With r²SCAN, we obtain for Co3NiB4 in Pm a single-crystal elastic constant C11 of 558 GPa, a single-crystal elastic constant C12 of 213 GPa, a single-crystal elastic constant C13 of 227 GPa, a single-crystal elastic constant C22 of 490 GPa, a single-crystal elastic constant C23 of 240 GPa and a single-crystal elastic constant C33 of 421 GPa.

Calculations on Y$_{2}$ScGa$_{2}$ in P4/mbm, #127 with r²SCAN yield a 4d-projected local density of states at the Fermi level per eV per yttrium atom of 0.75, a 3d-projected local density of states at the Fermi level per eV per scandium atom of 0.82, a 4s-projected local density of states at the Fermi level per eV per gallium atom of 0.004 and a 4p-projected local density of states at the Fermi level per eV per gallium atom of 0.36.

Calculations on Co2 Ge2 Pr1 in I4/mmm with r²SCAN yield an electric field gradient V$_{zz}$ at Co of -2.70 ×10²¹ V/m², a quadrupole asymmetry parameter for cobalt of 0.95, an abs(C$_{Q}$) for Co of 27.5 MHz, a frequency of the uppermost Co NQR line of 5.31 MHz, an electric field gradient V$_{zz}$ at Ge of 9.51 ×10²¹ V/m² and a quadrupole asymmetry parameter for germanium of 0.07.

With r²SCAN, we obtain for K$_{2}$PtIn$_{2}$O$_{6}$ in C2/m, #12 a m$_{e}$* of 0.45 m0.